Simulation summary

## ScInF₆ in P312, #149
r2SCAN+rVV10, averaged at 300 K results
average effective mass of holes: 17.32 m0

## K₂CdI₂F₂ in I4/mmm, #139
r2SCAN, averaged at 300 K results
average effective mass of holes: 2.44 m0

## InSnF₇ in P2₁, #4
r2SCAN+rVV10, averaged at 300 K results
average effective mass of holes: 21.41 m0

## PbAsO3Cl in R-3
a calculation of effective masses (r2SCAN on HSE06+D3's structure, without spin-orbit coupling) results
average effective mass of holes: 1.83 m0
electron density-of-states effective mass: 0.51 m0
electron effective mass in the lightest direction: 0.48 m0
m*e along the heaviest axis: 0.61 m0
interband spacing to the next-higher band at the electron band edge: 1.28 eV
density of states effective mass of holes mdh: 5.33 m0